First-principles data

tetragonal ordered Si0.1Ge0.9 [No. 119], -0.8% [110] uniaxial strain / HSE06 (remark: without LO-TO splitting) / highest zone-center phonon 405 cm⁻¹
PtPdIn [C2/m] / PET-OMAD-S (machine-learned potential) / shear modulus (Hill average) 50.37 GPa / Young's modulus (Hill average) 137.3 GPa / Poisson's ratio (Hill average) 0.363 / longitudinal speed of sound in a polycrystal 4.068 km/s / transverse speed of sound in a polycrystal 1.886 km/s / elastic Debye temperature 249.6 K
half-Heusler TiPtSn / PBEsol / calculated band gap 0.81 eV
rhombohedral Li1 Mg1 N3 O6 [No. 160] / r2SCAN / volume 11.2 Å³ per atom